We ran rev-vdW-DF2 on Hf(N(CH3)2)4(NH3)(ads) → Hf(N(CH3)2)4(ads) + NH3(ads) on the Hf/N-terminated HfN(100) surface (remark: this method puts whole depositions too far uphill) and found that its ΔE_r (each adsorbed species calculated separately) is -0.79 eV.
When a C atom (in C2H5; bonded to 2 H and C, and to 3 Ta of the surface) of reacted GaEt3 (split into C2H5Ga (on Ta), C2H5 (on Ta), C2H4 (on Ta) and H (on Ta)) on bare Ta(110) (coverage 0.81 per nm²) is calculated with PBEsol ΔSCF on r2SCAN+rVV10 geometries (remark: its lab check passed, but had no case like this; other products may be lower), the BE(C 1s) relative to the Fermi edge with single-line experimental calibration is 284.82 eV.
When diffusion of the Ti_Ca-V_Ca complex in fluorite CaF2 (path: the lowest for long-range travel, charge 0) is calculated with r²SCAN (remark: a rival form or path lies close; not checked against measurements), the diffusion barrier at -1.5% volume change under isotropic (hydrostatic) strain is 1.801 eV, the diffusion barrier at +1.5% volume change under isotropic (hydrostatic) strain is 1.678 eV, the lowest migration barrier over all orientations under -2% biaxial strain in the (001) plane is 1.705 eV, the lowest migration barrier over all orientations under +2% biaxial strain in the (001) plane is 1.563 eV, the diffusion barrier for the most favourable orientation under uniaxial [110] loading, strain -1% is 1.685 eV and the diffusion barrier for the most favourable orientation under uniaxial [110] loading, strain +1% is 1.686 eV.
When a bilayer of MoSiGeN4 (N-Si-N-Mo-N-Ge-N from the bottom) on WSi2N4 sliding from AbBcBbA BcCaCcB to AbBcBbA CaAbAaC stacking (sites lettered from the bottom, anions in capitals, strained to a common lattice) is calculated with LDA (remark: not checked against measurements; the LDA lacks long-range dispersion), the interlayer binding energy (in AbBcBbA BcCaCcB stacking) is 9.65 meV/Å².